CeAmPo6 (space group No. 38) | r²SCAN+rVV10 | ħω_p 4.68 eV | root-mean-square Fermi velocity 6.97 ×10⁵ m/s | electrical resistivity times electron MFP 22.0 ×10⁻¹⁶ Ω m² | smallest principal plasma frequency 0.62 eV | largest principal plasma frequency 5.72 eV | electrical resistivity times electron mean free path (ρ·λ) for transport along the best axis 14.8 ×10⁻¹⁶ Ω m²